Computed values

r2SCAN predicts that a substitutional P impurity at the O site (P_O) in β-Ga2O3 (space group C2/m, no. 12) (charge +1, at a 3-fold site of O, Cs symmetry, atom: the defect's P, with 1 O and 3 Ga as neighbours) has a single-atom (Einstein) wavenumber (stiffest axis, with all other atoms held) of 486 cm-1, a single-atom (Einstein) wavenumber (middle axis, with all other atoms held) of 452 cm-1 and a single-atom (Einstein) wavenumber (softest axis, with all other atoms held) of 450 cm-1.